* bare C54-phase TiSi2(001), reaction Ru(tmm)(CO)3 → Ru(tmm)(CO)2* + CO* (Ru(tmm)(CO)3 = tricarbonyl(trimethylenemethane)ruthenium) at a full inhibitor layer of 3-hexyne (bound by hexyne → C6H9* + H*; 2.6 per nm²), 1.57 nm² surface unit cell: rev-vdW-DF2//r2SCAN+rVV10 (remark: not checked against measurements; the slab has a lower form) energy of the adsorbed products relative to the separated reactants 0.29 eV
* reaction of adsorbed TaH2 with adsorbed H to form adsorbed TaH and adsorbed H2 on the Si-terminated (10-12) facet of TaSi2: RPBE//rev-vdW-DF2 (remark: this method puts whole depositions too far uphill; the surface itself rearranges) ΔE of reaction with adsorbates at infinite separation 0.65 eV
* the reaction NH* + O* → OH* + N* on Si-terminated NbSi2(10-12): r2SCAN+rVV10//rev-vdW-DF2 (remark: not checked against measurements; the surface itself rearranges) ΔE of reaction with adsorbates at infinite separation 0.83 eV
* pristine W(110), reaction Hf(NO3)4 → HfN4O12* (with its ring open) at a full inhibitor layer of aniline (bound by aniline → C6H6N* + ½ H2; 2.0 per nm²), 1.48 nm² surface unit cell: rev-vdW-DF2//r2SCAN+rVV10 (remark: not checked against measurements; other bonds change too) energy of the adsorbed products relative to the separated reactants -9.54 eV